With DFT-LDA, we obtain for a neutral Ag vacancy (4-fold site) in Ag3As2O8 (P-1) (26-atom cell) a density of states N(E) averaged over approximately E$_F$ ± 0.4 eV of 0.330 states/eV per atom.
Calculations on the (001) surface of YIr4Ge6 (I-42m) (8.9 Å film) with HISS (remark: doubtful: it includes the strain energy of another functional's geometry) yield a surface energy per unit area of 1.45 J/m².
With GGA-PBEsol, we obtain for the Ti$_2$CoNiSi$_2$ (010) surface (Pmc2$_1$) (13.8 Å thick) a density of states N(E) averaged over approximately E$_F$ ± 0.2 eV of 0.824 states/eV per atom.
Calculations on CuBi$_3$O$_6$ (P2/m) with GGA-PBEsol (remark: doubtful) yield a direction-averaged hole mass m$_h$ (harmonic mean) of 2.022 m_e.
With r²SCAN, we obtain for the Ti$_2$NAs (11-20) surface (R3m) (7.8 Å thick) a calculated bandgap of 0.00 eV.
Calculations on the K$_2$AgAuTe$_2$ (11-20) surface (P-6m2) (7.0 Å thick) with GGA-PBEsol yield a valence band maximum below the vacuum level of 4.49 eV.
Calculations on a P substitutional on As (site 2 of 2) in La$_6$GeAs$_3$S$_2$ (P-1) (1 out of 9) with r²SCAN yield a lattice parameter along the a axis of 4.326 Å, a unit cell dimension b of 8.652 Å, a c-axis length of 9.659 Å, a ⟨d⟩ from the doped site to its 6 NNs of 3.024 Å and a volumetric strain based on volume per atom of -0.335 %.
Calculations on the (10-10) surface of Y4PdAg2Ga (R-3m) (7.2 Å film) with GGA-PBEsol yield a density of states N(E) averaged over approximately E$_F$ ± 0.2 eV of 0.751 states/eV per atom.
Calculations on Mg$_3$Cd$_2$ZnTe$_6$ (P-4m2) with LC-ωPBE yield a calculated width of the largest electronic gap close to E$_F$ of 6.926 eV and a calculated energy gap between occupied and unoccupied states of 6.926 eV.
With SevenNet-l3i5 (machine-learned potential), we obtain for the PdNiCu$_2$ (11-20) surface (R-3m) (6.5 Å thick) a surface energy per unit area of 1.65 J/m².
With HSE, we obtain for the (11-20) surface of LaNiGe (P63/mmc) (8.2 Å film) (remark: doubtful: it includes the strain energy of another functional's geometry) a surface energy per unit area of 1.34 J/m².
With r²SCAN, we obtain for a neutral La-on-Ba antisite defect in Ba$_2$LaZrO$_6$ (C2/m) (30-atom supercell) an average outward relaxation of the first-neighbor shell around the defect of -0.302 Å and a maximum host-atom displacement of 0.322 Å.
With r²SCAN, we obtain for Nb4Ru5Ir (P-1) a lattice parameter along the a axis of 4.739 Å, a unit cell dimension b of 5.444 Å and a c-axis length of 6.573 Å.
With GGA-PBEsol, we obtain for neutral interstitial H in V$_3$Co$_{13}$ (Amm2) (vanadium-rich, 32 atoms/cell) (remark: doubtful) an energy of formation of -0.20 eV.
Calculations on a Hg substitutional on Al in Fe$_7$Al$_4$Ge$_6$ (Im-3m) (1 out of 8) with r²SCAN (remark: doubtful) yield a density of states N(E) averaged over approximately E$_F$ ± 0.4 eV of 0.425 states/eV per atom, a degree of spin polarisation around E$_F$ of -52.04 %, a net spin magnetic moment per cell of 19.62 μB and a maximum atom-resolved spin moment of 2.074 μB.
Calculations on the CaZnSi (11-20) surface (P6$_3$/mmc) (10.4 Å thick) with DFT-LDA yield a surface energy per unit area of 1.54 J/m².
With r²SCAN, we obtain for a neutral Nb vacancy (3-fold site) in TaNbC$_2$ (P31m) (relative to the pure elements, supercell of 36 atoms) an energy of formation of 2.60 eV.
Calculations on a neutral Zn vacancy (next to 12 Zn) in VZn$_7$ (Fm-3m) (32-atom supercell) with GGA-PBEsol (remark: doubtful: two programs disagree under PBEsol) yield a net spin magnetic moment per cell of 0.390 μB and a maximum atom-resolved spin moment of 0.865 μB.
Calculations on the thallium(I) hexafluoroantimonate (100) surface (C2/m) (11.4 Å thick) with TASK yield a valence band maximum below the vacuum level of 8.93 eV.
With GGA-PBEsol, we obtain for the Pt$_4$Pd$_5$Ge$_4$ (101) surface (I4/m) (7.4 Å thick) a surface energy per unit area of 1.34 J/m².
With B1WC, we obtain for neutral interstitial Li in CoBiAsO$_5$ (P-1) (32-atom supercell) a calculated energy gap between occupied and unoccupied states of 1.070 eV, a net spin magnetic moment per cell of 11 μB and a maximum atom-resolved spin moment of 2.689 μB.
Calculations on a 2D sheet of CdSnSeTe (R3m) (layer number N = 1) with vdW-DF-C09 (remark: doubtful: it includes the strain energy of another functional's geometry) yield a heat of formation of -0.08 eV atom⁻¹.
Calculations on Ti3PdPt2Ge2Si (Amm2) with HSE (remark: doubtful: it includes the strain energy of another functional's geometry) yield a mixing energy relative to Ti$_3$Pd$_3$Ge$_2$Si and Ti$_3$Pt$_3$Ge$_2$Si in the P-62m structure of -4.698 meV/atom.
Calculations on Ti$_4$InGeN$_2$ (P-6m2) with GGA-PBEsol yield a density of states N(E) averaged over approximately E$_F$ ± 0.4 eV of 0.530 states/eV per atom.